Calculated properties

compound  symmetry  functional  elastic Debye temperature [K]  lab value
cubic Co  Fm-3m  DFT (PBEsol)  531.1  Debye temperature 410 K (cubic)
cubic Mo  Im-3m  DFT (PBEsol)  467.2  Debye temperature 380 K (bcc, mean value)